## CaTa2O6 (C2/m)
HSE06+BSE results
binding energy of the lowest Q = 0 exciton: 1.027 eV
energy of the first bright exciton: 5.231 eV
BSE refractive index at 589 nm: 2.040

## PdCu₃ (P6₃/mmc, #194)
DFT (LDA) results
mean density of states in a window of roughly ±0.2 eV centred on E_F: 0.336 states/eV per atom

## ordered AuBr₁.₅Cl₀.₅ (Pm, #6), under 4 GPa
rVV10 results
lowest q = 0 optical phonon frequency ν_opt (minus sign if imaginary): 41.59 cm^-1

## Na2AuF (R-3m)
vdW-DF2 results
remark: doubtful: it relaxed to a cell whose proportions differ from the given one's by over 8%
lowest q = 0 optical phonon frequency ν_opt (minus sign if imaginary): 82.41 cm^-1

## ordered Hf₀.₂₅Ti₀.₇₅C (Pm3̄m, #221)
DFT (r2SCAN) results
D_calc: 7.121 g/cm³
mean distance to the closest neighbouring atom: 2.210 angstrom
lattice parameter a: 4.419 angstrom
average of the 6 shortest interatomic distances from the Ti site: 2.210 angstrom

## Y₃Ag₂AuCu₃In₃ (Imm2, #44)
hybrid DFT (HSE06) results
ΔH_f: -0.47 eV/atom

## Si₂CN₄ (Aea2, #41), +1% equibiaxial strain in (001)
DFT (PBEsol) results
V/N: 13.5 Å^3/atom

## LiZn₂GaO₄ (I4̄2m, #121)
DFT (PBEsol) results
static dielectric constant κ: 8.2